First-principles data

When TiGeO4(100) (space group I-4m2) (7.4 Å film) is calculated with r2SCAN, the CBM depth below vacuum is 4.16 eV.
We ran HISS on the (010) surface of Ba2ZnNAs (space group P21/m) (6.2 Å film) and found that its CBM depth below vacuum is 2.48 eV.